{"compound": "CO* → C* + O* on Co(0001)", "method": "r2SCAN+rVV10//rev-vdW-DF2", "remark": "not checked against measurements", "reaction energy at infinite separation of the adsorbed species [eV]": 0.79}
{"compound": "otherwise clean AlN(10-10)", "system": "reaction H* + H* → H2(g) (recombinative desorption) at two top atoms that surface each other across a trough (Al-H and N-H), 1.23 nm² cell", "method": "rev-vdW-DF2//r2SCAN+rVV10", "remark": "r2SCAN+rVV10 missed its lab check on barriers", "forward activation energy [eV]": 1.07, "reverse activation barrier measured from the adsorbed final state [eV]": 0.02, "overall barrier height, largest energy difference between any state and a later, higher one, counting desorption [eV]": 1.26}